Simulation summary

| Formula | System | Theory | Remark | Lower limit of log10 of the uptake rate on Mo(110) over that on SiO2 (150 °C) | Lower limit of log10 of the uptake rate on Mo(110) over that on SiO2 (250 °C) | Upper limit of log10 of the uptake rate on Mo(110) over that on SiO2 (150 °C) | Upper limit of log10 of the uptake rate on Mo(110) over that on SiO2 (250 °C) |
|---|---|---|---|---|---|---|---|
| Mo(110) (clean) vs. a-SiO₂ (4.1 OH nm⁻²) | initial uptake of bis(ethylbenzene)molybdenum after the inhibitor (dimethylamino)trimethylsilane (100 Pa; a full layer wherever it stays), precursor pressure of 10 Pa | transition-state theory on rev-vdW-DF2//r2SCAN+rVV10 (no better than guessing on published processes) | this method missed its lab check on sticking probabilities; first steps on ideal surfaces, not a film's selectivity; one patch of a glass that a learned potential made; the limits are for a further step that takes 1 s or no time; the slab has a lower form; this approach missed its lab check on selectivity; uptake on Mo(110) is rough; uptake on SiO2 is rough | 31.5 | 25.4 | 41.5 | 36.1 |